{"compound": "H5 Na2 Ni1", "space_group": "P4/mmm", "method": "r2SCAN", "visible light transmittance of a 10 nm film [%]": 83}
{"compound": "BiAlS2", "space_group": "P3m1", "method": "r2SCAN+rVV10", "visible light transmittance of a 10 nm film [%]": 41}
{"compound": "As3P", "space_group": "Pmm2", "method": "r2SCAN", "visible light transmittance of a 10 nm film [%]": 16}
{"compound": "Sr3Pd4Sn4", "space_group": "C2/m", "method": "r2SCAN", "visible light transmittance of a 10 nm film [%]": 43}
{"compound": "Ge4 Li9", "space_group": "Cmcm", "method": "r2SCAN", "visible light transmittance of a 10 nm film [%]": 59}
{"compound": "Cu1 Li6 Pt2", "space_group": "R3̄m", "method": "r2SCAN", "visible light transmittance of a 10 nm film [%]": 36}
{"compound": "Bi1 N2 Sc4 Sn1", "space_group": "P6̄m2", "method": "r2SCAN", "visible light transmittance of a 10 nm film [%]": 31}
{"compound": "Bi", "space_group": "Cmcm", "method": "r2SCAN+rVV10", "visible light transmittance of a 10 nm film [%]": 22}
{"compound": "Ta2CTeS", "space_group": "P3m1", "method": "r2SCAN+rVV10", "visible light transmittance of a 10 nm film [%]": 30}
{"compound": "As1 Pd1 Sr1", "space_group": "P6̄m2", "method": "r2SCAN", "visible light transmittance of a 10 nm film [%]": 44}
{"compound": "Ho2SbO2", "space_group": "I4/mmm", "method": "r2SCAN", "visible light transmittance of a 10 nm film [%]": 85}
{"compound": "S1 Zr1", "space_group": "P4/nmm", "method": "r2SCAN", "visible light transmittance of a 10 nm film [%]": 32}
{"compound": "In1 N2 Sc4 Si1", "space_group": "P6̄m2", "method": "r2SCAN", "visible light transmittance of a 10 nm film [%]": 32}
{"compound": "Ca1 Hg2", "space_group": "P6/mmm", "method": "r2SCAN", "visible light transmittance of a 10 nm film [%]": 45}
{"compound": "B3 Ir2", "space_group": "P6₃/mmc", "method": "r2SCAN", "visible light transmittance of a 10 nm film [%]": 24}
{"compound": "Ca1 Pt2 Si2 Zn1", "space_group": "P3̄m1", "method": "r2SCAN", "visible light transmittance of a 10 nm film [%]": 35}
{"compound": "As1 Ca1 O3", "space_group": "Cmcm", "method": "r2SCAN", "visible light transmittance of a 10 nm film [%]": 82}
{"compound": "In1 N2 Sb1 Sc4", "space_group": "P6̄m2", "method": "r2SCAN", "visible light transmittance of a 10 nm film [%]": 39}
{"compound": "Ag3 Se2 Te1", "space_group": "P2₁/m", "method": "r2SCAN+rVV10", "visible light transmittance of a 10 nm film [%]": 58}
{"compound": "Ca3Pd4Ge4", "space_group": "Immm", "method": "r2SCAN", "visible light transmittance of a 10 nm film [%]": 40}
{"compound": "C1 Sc2 Sn1", "space_group": "R3̄m", "method": "r2SCAN", "visible light transmittance of a 10 nm film [%]": 28}
{"compound": "Ge1 Mg4 Rh2 Si1", "space_group": "P6̄m2", "method": "r2SCAN", "visible light transmittance of a 10 nm film [%]": 28}
{"compound": "LaAsS", "space_group": "I4/mmm", "method": "r2SCAN", "visible light transmittance of a 10 nm film [%]": 64}
{"compound": "Au2 Ca1", "space_group": "P6/mmm", "method": "r2SCAN", "visible light transmittance of a 10 nm film [%]": 42}